DFT-r2SCAN gives a self-trapped hole in Bi2(SO4)(TeO3)2 [C2/c] a self-trapping energy of 0.50 eV, a level energy relative to the VBM (E − E_VBM) of 1.32 eV and a strain energy of the distorted lattice of 0.82 eV.